Computed values

According to r2SCAN, a nearest-neighbor Mg_In–P_In pair in zincblende indium phosphide (charge -1, C1 symmetry, atom: the defect's Mg, with 4 P as neighbours) (remark: further local modes may be missing) has an on-site force constant (stiffest axis, with all other atoms held) of 7.19 eV/Å², an on-site force constant (middle axis, with all other atoms held) of 6.17 eV/Å² and an on-site force constant (softest axis, with all other atoms held) of 4.95 eV/Å².